Formula	Space group	Case	Functional	Remark	Result
CuYSe2	C2/m	-	PET-OMAD-S (machine-learned potential)	-	isotropic shear modulus μ (Hill approximation) 25.75 GPa; VRH-averaged elastic modulus E 66.74 GPa; ν_VRH 0.296; aggregate compressional wave velocity VP 3.917 km s⁻¹; speed of sound (shear waves, polycrystal) 2.109 km s⁻¹; elastic-constant Debye temperature TD 249.2 K
PdGdGe	P-62m	-	MACE-MPA-0 (machine-learned potential)	-	isotropic shear modulus μ (Hill approximation) 29.90 GPa; VRH-averaged elastic modulus E 80.57 GPa; C11 121.7 GPa; C12 64.79 GPa; C13 75.52 GPa; C33 116.6 GPa
Ta2Ti2S6TeSe	Cm	-	PET-OMAD-S (machine-learned potential)	-	isotropic shear modulus μ (Hill approximation) 24.01 GPa; VRH-averaged elastic modulus E 56.93 GPa; ν_VRH 0.186; aggregate compressional wave velocity VP 3.248 km s⁻¹; speed of sound (shear waves, polycrystal) 2.018 km s⁻¹; elastic-constant Debye temperature TD 243.6 K
TiSrB4	P6/mmm	-	MACE-MPA-0 (machine-learned potential)	-	isotropic shear modulus μ (Hill approximation) 146.2 GPa; VRH-averaged elastic modulus E 342.7 GPa; C11 416.2 GPa; C12 82.78 GPa; C13 62.65 GPa; C33 332.1 GPa
AuI	Cmcm	-	r2SCAN+D3(BJ)	-	isotropic shear modulus μ (Hill approximation) 7.61 GPa; VRH-averaged elastic modulus E 19.36 GPa; ν_VRH 0.272
PbSr4O5	I4	-	SevenNet-0 (machine-learned potential)	-	isotropic shear modulus μ (Hill approximation) 41.28 GPa; VRH-averaged elastic modulus E 104.8 GPa; C11 133.5 GPa; C12 52.53 GPa; C13 45.02 GPa; C33 128.5 GPa
BaY2Se3	P-3m1	P-3m1 order	SevenNet-0 (machine-learned potential)	-	isotropic shear modulus μ (Hill approximation) 19.56 GPa; VRH-averaged elastic modulus E 52.35 GPa; C11 80.24 GPa; C12 39.29 GPa; C13 43.63 GPa; C33 72.15 GPa
Ag4Bi	C2/m	on the lattice of Ag4Sn	PET-MAD-S 1.6 (machine-learned potential)	doubtful	isotropic shear modulus μ (Hill approximation) 17.79 GPa; VRH-averaged elastic modulus E 50.28 GPa; ν_VRH 0.413; aggregate compressional wave velocity VP 3.251 km s⁻¹; speed of sound (shear waves, polycrystal) 1.250 km s⁻¹; elastic-constant Debye temperature TD 159.1 K